Calculated properties

DFT (PBEsol) run on Ru2Si (Pnma, no. 62), point defect Ag_Si, site fraction 1/8 finished: DOS within ~0.4 eV of EF = 0.895 states/eV per atom
hybrid DFT (HSE06) run on Ba4Cd2As3P (Cm) finished: average volume per atom = 32.2 Å3/atom
WC run on CoNi4Cu5 (C2/m, no. 12) finished: total magnetic moment per atom = 0.33 μB per atom
optPBE-vdW run on Ta2Ru3Pd3 (Pmmm, no. 47), point defect Ni_Pd (next to 2 Pd, 6 Ru and 4 Ta), site fraction 1/12 finished: substitution energy E_sub = 0.09 eV
DFT-LDA run on Sc3PdNi2 (P4/mmm, no. 123) (remark: doubtful: it includes the strain energy of another functional's geometry) finished: ΔEf = -0.63 eV atom⁻¹
hybrid DFT (HSE06) run on Cs4NiO4 (C2/m, no. 12) finished: mean bond length at the Cs site for 4-fold coordination = 2.969 Å
DFT-LDA run on TaFe (Pm-3m) finished: orbital part of the moment on the most strongly magnetic element = 0.040 Bohr magnetons
hybrid DFT (HSE06) run on YCuBi2(100) surface (P4/nmm, no. 129), slab thickness = 4.5 Å finished: conduction band minimum below the vacuum level = 4.01 eV
DFT (r2SCAN) run on Sr2Mg6Zn3 (P31m, no. 157), neutral point defect V_Mg (8-fold site), 33 atoms/cell finished: DOS within ~0.4 eV of EF = 0.579 states/eV per atom
DFT (r2SCAN) run on ZrTi2N3 (P-3m1, no. 164), point defect C_N (site 2 of 4), site fraction 1/24 finished: DOS within ~0.4 eV of EF = 0.370 states/eV per atom
OFR2 run on Ru2PN3 (Pm) finished: DOS within ~0.4 eV of EF = 0.374 states/eV per atom, energy of mixing ΔE_mix (reference states: RuN2 and RuP2, both in space group Pnnm) = 112.5 meV per atom
r²SCAN+rVV10 run on Na2ScCrSe4 (P2/m, no. 10), point defect S_Se (next to 1 Cr, 3 Na and 2 Sc), site fraction 1/16 finished: computed widest band gap in the vicinity of the Fermi level = 0.906 eV, computed highest occupied to lowest unoccupied eigenvalue gap = 0.906 eV
DFT (PBEsol) run on CaZn4Al2 (I4/mmm, no. 139), neutral point defect V_Zn, 28 atoms/cell finished: DOS within ~0.4 eV of EF = 0.352 states/eV per atom
hybrid DFT (HSE06) run on PdNiSn (P21/m, no. 11) finished: computed band gap = 0.00 eV
N12 run on LaZnAsN (P63mc, no. 186), neutral point defect N_As, 32 atoms/cell finished: DOS within ~0.4 eV of EF = 0.758 states/eV per atom
vdW-DF-cx run on HfZrAg (P4/nmm) finished: DOS within ~0.4 eV of EF = 0.926 states/eV per atom